{"compound": "AgO₄Te", "space_group": "No. 66", "method": "r2SCAN meta-GGA", "spacing between the uppermost valence band and the next one of like spin [eV]": 0.79}